Calculated properties

formula	symmetry	case	functional	remark	net moment [μB/atom]	observed
Co3HgC	Pm-3m	-	PW91	-	0.3	-
MnFeNiO4	Imma	+1.6% [100] uniaxial strain	DFT (LDA)	-	0.1	-
CdCl2-type NiCl2	-	-	PBE+U	-	0.7	-
YMn3Si2	P6/mmm	-	DFT-PBE	-	0.8	-
rock-salt EuO	-	+1% [111] uniaxial strain	DFT (LDA)	-	3.5	unstrained EuO (NaCl type, Fm-3m): saturation moment per atom 3.5 μB (0 K)
SrCaRu2O6	I-42m	+3% biaxial strain in (100), no Poisson relaxation	DFT-PBE	-	0.4	-
NiAs-type MnSb	-	-	revPBE	not the ground state	0.0	saturation moment per atom 1.75 μB (NiAs type, extrapolated to 0 K)
Li2NiW2O8	P-1	+2% equibiaxial strain in (010)	LDA+U	-	0.2	-
Co4N	Pm-3m	-	DFT-PBEsol	-	1.2	-
TaNb4VN6	P4/mmm	under 2.5 GPa	DFT-PBEsol	-	0.1	-
sidorenkite (Na3MnCPO7)	-	+2% [001] uniaxial strain	DFT-PBEsol	-	0.4	-
Li2MnO2	P-3m1	+1.5% [0001] uniaxial strain	PBEsol+U	-	1.0	-
BiPCr2O6	R3	-	rVV10+U	not the ground state	0.6	-
TiTaO4	P-42_1m	-0.75% equibiaxial strain in (001)	AM05	-	0.2	-
FeCo3	Cmmm	+2.4% biaxial strain in (001), no Poisson relaxation	DFT (LDA)	-	1.6	-
MnCrNiO4	Cmcm	-	PBE+U	-	0.7	-
pyrite CoS2	-	-	DFT-HSE06	-	0.3	saturation moment per atom 0.3 μB (pyrite)
PbTi2NbO6	R32	-	vdW-DF-C09	-	0.0	-
Mo4MnFeB4	P4/m	+2% equibiaxial strain in (001)	DFT-PBEsol	-	0.4	-
MnPtCo2	P4mm	-	optB88-vdW	-	1.7	-
RhCo	R-3m	-	DFT-PBEsol	-	1.1	-
TiAl3O6	R3	-	DFT-PBEsol	-	0.1	-
MgCo3Ni3Sn6	Cmm2	-1.6% equibiaxial strain in (001)	DFT-PBEsol	-	0.1	-
FeVO4	Cmmm	-	LAK	-	0.3	-